MnSe8Ti4 (I-4m2), neutral antisite Mn on the Ti sublattice (Mn_{Ti}), 26-atom supercell | DFT (PBEsol) | N(E) within ~0.4 eV of EF 0.545 states/eV per atom | degree of spin polarisation around EF 1.07 % | M_tot per cell 11.18 μB | maximum atom-resolved spin moment 3.963 μB
La4OSn2 (I4/mmm) | rev-vdW-DF2 | computed band gap Eg 0.00 eV